Calculated properties

Formula & System & Functional & Remark & Result \\
\hline
aqueous cleavage of the Si-O bond of Si(CH3)(OH)2-OSiH3 (a cluster model of a low-k organosilicate) by HF with acetic acid & 1 M pre-complexed etchant, +3 explicit H2O, associative route & ωB97M-V/C-PCM//B3LYP-D4 & this method missed its lab check & Gibbs energy barrier at 25 °C (largest rise from the reactants or any minimum reached first) 67.1 kJ/mol; log10 of the Eyring rate per bond in s⁻¹ (25 °C, 1 mol/L of preassociated etchant) 1.0 \\
polar orthorhombic (Pca21) ZrO2 with Mg on 3.12% of the cation sites and compensating vacancies on 1.56% of the O sites & (111) film at +2% biaxial strain, one quasi-random Zr31MgO63 cell, single domain, axis 1 the long one and 3 along the polarization as counted from fluorite & LDA & not checked against measurements & piezoelectric constant d33,f of a clamped film (along its normal) 5.75 pm/V \\
outward diffusion of F at the stepped Mo(321) surface & 1.8 F atoms/nm², from its most stable site up to 2.15 Å deep to that on the surface & rev-vdW-DF2 + harmonic transition-state theory & not checked against measurements; a host atom moved far off its site & log10 of the rate constant in s⁻¹ (200 °C) 8.7; log10 of the rate constant in s⁻¹ (300 °C) 9.3; log10 of the rate constant in s⁻¹ (400 °C) 9.8 \\
aqueous cleavage of the Si-O bond of Si(C2H5)(OH)2-OSiH3 (a cluster model of a low-k film or a silane's monolayer) by acid hydrolysis with H3O⁺ & 1 M etchant, 3 more waters treated explicitly, associative channel & PBE0-D3(BJ)/SMD//B3LYP-D4 & this method missed its lab check; probably too high, as the hydronium must stay beside the bond & Gibbs energy barrier at 25 °C (largest rise from the reactants or any minimum reached first) 91.3 kJ/mol; log10 of the Eyring rate per bond in s⁻¹ (25 °C, 1 mol/L of etchant) -3.2 \\
amorphous SiO$_{2}$ with 4.1 OH per 100 Å² of surface & reaction O-H* + Ru(tmm)(CO)3 → O-Ru(CO)3(tmm·H)* (Ru(tmm)(CO)3 = tricarbonyl(trimethylenemethane)ruthenium) at a full inhibitor layer of CF3COOH (bound by CF3COOH + OH* → C2O2F3* + H2O; 3.4 per nm²), less one molecule per cell,, 1.45 nm² supercell, gas pressure 10 Pa & transition-state theory on optB88-vdW//r2SCAN+rVV10 & not checked against measurements; from a constrained structure, not a true saddle; one patch of a glass that a learned potential made; the product can fall back, so it assumes a further step that takes 1 s; the slab has a lower form; with estimated vibrations & log10 of the net rate per site in s⁻¹, ignoring competing reactions (150 °C) -9.5; log10 of the net rate per site in s⁻¹, ignoring competing reactions (250 °C) -10.4; log10 of the net rate per site in s⁻¹, ignoring competing reactions (350 °C) -11.1 \\
O-vacancy defect near the interface of an amorphous HfO$_{2}$ film on amorphous InGaZn$_{4}$O$_{7}$ & distance to interface 1 = 5.5 Å, in a-InGaZn$_{4}$O$_{7}$, nearest neighbors 1 × In, 3 × Zn & TASK & one site in one model; a metastable level in HSE06; the glass itself may hold the carrier; a nearby site is lower; a lower state of another sort isn't counted; not converged with the cell's size; a lower structure may be missing; the same calculation in HSE06 missed its lab check & transition level above valence band of amorphous InGaZn4O7 (+2/+1) 2.00 eV \\
M-phase (P21/c) Hf$_{0.5}$Zr$_{0.5}$O$_{2}$ (111) film with 5 layers of metal ions and vacuum on both sides & Hf and Zr planes interleaved one by one, 2×1 periodic cell, both faces bare & r2SCAN+rVV10 & not checked against measurements & surface stress along the cell's 14.59 Å edge (positive if tensile) 4.61 N/m; surface stress perpendicular to the cell's 14.59 Å edge (positive if tensile) 1.89 N/m; magnitude of the shear surface stress along the cell's 14.59 Å edge 1.42 N/m \\
the reaction Ti(N(CH3)2)2(NH2)(Cp)* → Ti(N(CH3)2)2(Cp)* + NH2* on N/Ti-terminated TiN(100) & - & r2SCAN+rVV10//rev-vdW-DF2 & this method puts whole depositions too far uphill & reaction energy (each species adsorbed separately) 0.04 eV \\